At the BEEF-vdW on rev-vdW-DF2 geometries level, an ordered monolayer of the sulfonic acid C18H38O3S (R-SO3H → RSO3* + ½ H2, R = octadecyl) on bare (111)-oriented platinum surface (remark: this kind of calculation missed its lab check; at one density or more, includes a rearrangement of the surface) shows a grafting density giving the lowest per-molecule energy (of 3.75, 4.28 and 5) of 3.75 molecules/nm².